PBEsol gives a neutral molybdenum-on-niobium antisite defect (site 1 of 4) in Nb7Mo (P4/mmm, No. 123) (32-atom cell) a density of states within about 0.4 eV of the Fermi energy of 1.203 states/eV per atom. HSE06 gives cobalt at the rhodium position in RhCu2In (P4/mmm, No. 123) (1 in 8) a density of states within about 0.4 eV of the Fermi energy of 0.205 states/eV per atom. HSE06 gives YZrSb (I4/mmm, No. 139) a density of states within about 0.4 eV of the Fermi energy of 0.800 states/eV per atom. HSE06 predicts that a neutral Sc-on-Y antisite in Y2Sc2BBr5 (C2/m) (30-atom cell) has a density of states within about 0.4 eV of the Fermi energy of 0.308 states/eV per atom. PBEsol gives Ba2AuSb (P4/mmm, No. 123) a density of states within about 0.4 eV of the Fermi energy of 0.395 states/eV per atom. HSE06 gives a neutral vacant copper site (site 4 of 4) in AgCu8In3 (P3m1, No. 156) (36-atom cell) a density of states within about 0.4 eV of the Fermi energy of 0.262 states/eV per atom. LDA gives Ca substituting for Y (15-fold site) in Y5Si3 (P63/mcm) (10% Ca) a density of states within about 0.4 eV of the Fermi energy of 0.661 states/eV per atom. rMS-RPBEl predicts that Pt7Cu (Fm-3m, No. 225) has a density of states within about 0.4 eV of the Fermi energy of 1.170 states/eV per atom.